First-principles data

hybrid DFT (HSE06) predicts that a (110) slab of Cs2AgIrCl6 in Fm-3m, cubic (slab thickness = 14.2 Å) has a VBM depth below vacuum of 6.39 eV.
DFT (r2SCAN) predicts that SrMgAg in Pnma has a DOS within ~0.4 eV of E_F of 0.548 states/eV per atom.
PBEsol+DMFT predicts that ScRhGe in P-62m, hexagonal has a theoretical energy gap of 0.00 eV.
r²SCAN+rVV10 predicts that Mg3Tl4Al2 in C2/m, monoclinic has a cell volume per atom of 23.3 Å³/atom.
DFT-PBEsol predicts that a (0001) slab of Ta2W2Mo in R-3m, rhombohedral (slab thickness = 13.7 Å) has a DOS within ~0.2 eV of E_F of 0.798 states/eV per atom.
DFT-PBEsol gives YFe2GeP in I4mm a cell volume per atom of 14.5 Å³/atom.
rMS-RPBEl gives a Sr atom occupying a Ca lattice site (Sr_Ca) in CaMgLa2 in P4/mmm, tetragonal (1 of 8 replaced) (remark: doubtful: it includes the strain energy of another functional's geometry) a substitution energy of 0.20 eV.
DFT (r2SCAN) predicts that Pb5GeSe6 in P-62m, hexagonal has a cell volume per atom of 28.4 Å³/atom.
TM gives ordered Mg0.5Hg0.5Te in P3m1, trigonal an orientationally averaged effective hole mass (harmonic average) of 0.173 m0.
hybrid DFT (HSE06) gives a (100) slab of Nb2MnSi2 in P4/mbm, tetragonal (slab thickness = 6.3 Å) (remark: not the ground state) a net spin moment of 0.59 μB per atom.
hybrid DFT (HSE06) gives a neutral Ca vacancy defect (Vac_Ca) in Ba2Ca2As2O in I4/mmm, tetragonal (calculated in a cell of 35 atoms) a theoretical max. energy gap near E_F of 1.165 eV and a theoretical E_LUMO − E_HOMO of 0.000 eV.
DFT (r2SCAN) predicts that a (100) slab of YRh2Zn4 in P42/mnm, tetragonal (slab thickness = 3.7 Å) (remark: doubtful) has a workfunction of 4.09 eV.
SCAN predicts that ordered Mg1.5Zn1.5Se2O in R32, rhombohedral has a cell volume per atom of 19.4 Å³/atom.
DFT-PBEsol predicts that a (010) slab of BaRuCoO5 in C2/c, monoclinic (slab thickness = 9.3 Å) (remark: doubtful) has a workfunction of 4.14 eV.
hybrid DFT (HSE06) gives a Mn atom occupying an Al lattice site (Mn_Al) (next to 8 Al and 4 Ti) in r-TiAl2 (1 of 16 replaced) a DOS within ~0.4 eV of E_F of 0.341 states/eV per atom, a spin polarisation near the Fermi level of -4.17 %, a total magnetization of the cell of 3.083 μB and a largest single-site spin moment (m_max) of 3.816 μB.
MACE-MPA-0+D3(BJ) (machine-learned potential) gives ordered BeGe0.5Si0.5As2 in I-4, tetragonal a formation energy of -0.17 eV per atom.
HSE06+D3 predicts that an atomically thin sheet of CdClI in P21/m, monoclinic (1 ML) has an electron affinity of 3.20 eV.
evGW0@PBEsol predicts that a neutral S vacancy defect (Vac_S) (next to 3 Cd and 1 Hg) in ordered Cd0.25Hg0.5Zn0.25S in R3m, rhombohedral (calculated in a cell of 32 atoms) has a theoretical max. energy gap near E_F of 1.332 eV and a theoretical E_LUMO − E_HOMO of 1.332 eV.
HSE06@PBE predicts that an atomically thin sheet of Sn2PtS6 in C2/m, monoclinic (1 ML) has an electron affinity of 4.61 eV.
DFT (LDA) predicts that Ba2Sr2IrS6 in R32, rhombohedral (remark: doubtful: it includes the strain energy of another functional's geometry) has a ΔH_mix relative to Ba4IrS6 (R-3c) and Sr4IrS6 (R-3c) of 14.18 meV/atom.
r²SCAN+SOC predicts that a (110) slab of Sr4Cu2Al3 in C2/m, monoclinic (slab thickness = 7.8 Å) has a workfunction of 2.46 eV.
DFT-PBEsol predicts that an O atom occupying a F lattice site (O_F) (site 2 of 2) in Ag2MnF6 in C2/m, monoclinic (dopant: O, 16.7%) has a total magnetization of the cell of 2 μB and a largest single-site spin moment (m_max) of 2.119 μB.
DFT-PBEsol predicts that Sn2SbTe4 in Fdd2, orthorhombic has a DOS within ~0.4 eV of E_F of 0.376 states/eV per atom.
r²SCAN+D3(BJ) gives a neutral O vacancy defect (Vac_O) (site 2 of 2) in Ba2RuAlO6 in R-3m, rhombohedral (calculated in a cell of 40 atoms) (remark: not the ground state) a theoretical max. energy gap near E_F of 0.307 eV and a theoretical E_LUMO − E_HOMO of 0.000 eV.
DFT (LDA) predicts that the (100) surface of Zr2Pt2Ga in C2/c (17.7 Å film) (remark: doubtful: it includes the strain energy of another functional's geometry) has a specific surface energy of 2.38 J/m².
hybrid DFT (HSE06) predicts that the (001) surface of Rh8Sn in I4/mmm (7.7 Å film) (remark: doubtful: the k-mesh, or the interpolation on it, may be too coarse) has a DOS within ~0.2 eV of E_F of 0.874 states/eV per atom.
EAM (force field) gives Fe3Co2Ni7 in Pmmm a bulk elastic modulus of 160 GPa.
rev-vdW-DF2 predicts that TaWMo2N4 in C2, monoclinic has a DOS within ~0.4 eV of E_F of 0.521 states/eV per atom.
r²SCAN-L predicts that Mn3FeZn2Al2 in Fmmm, orthorhombic (remark: doubtful: it includes the strain energy of another functional's geometry) has a formation energy of -0.21 eV per atom.
DFT-PBEsol gives a (100) slab of Li3ClI2 in Imm2, orthorhombic (slab thickness = 4.3 Å) a VBM depth below vacuum of 6.79 eV.
rMS-RPBEl predicts that Hf5TaC2 in P3m1, trigonal has a formation energy of -0.45 eV per atom.
r²SCAN+SOC predicts that La2Sc2Sb2P in I4/mmm, tetragonal has a DOS within ~0.2 eV of E_F of 0.844 states/eV per atom.